DFT results

Compound  Symmetry  Theory  Bulk modulus [GPa]
BiBaCs  P4/nmm  r²SCAN+rVV10  13